Computed values

We ran HSE06-D3(BJ)//r²SCAN+rVV10 on the ligand transfer O* + SF4 → O-SF3* + F*, which hands F to a top Cu atom (originally bonded to 1 O) on clean Cu2O(111) (1.24 nm² surface cell) (remark: not checked against measurements; a barrierless path may exist; its electronic state is in doubt; much of the barrier may be the way back from a partly reacted state; other bonds change too) and found that its activation barrier in the reverse direction is 1.72 eV.
We ran ωB97M-V//r²SCAN+rVV10 on the reaction O-H* + SiH2(NEt2)2 → O-SiH2(NEt2)* + HNEt2 (first ligand exchange) on monoclinic ZrO2(-111) ALD starting surface with 4.5 bridging hydroxyls (OH) per nm² (1.33 nm² surface cell) (remark: r2SCAN+rVV10 missed its lab check on barriers; a higher saddle may lie on the way; the by-product is still bonded) and found that its Eb,rev referenced to the adsorbed products is 0.06 eV.